First-principles data

LDA gives the mercury zinc telluride Hg$_2$ZnTe$_3$ (Imm2) ((010) in-plane biaxial strain of +1.5%, no out-of-plane cell relaxation) a lowest ω$_{opt}$(Γ) (< 0 if imaginary) of 26.52 cm-1.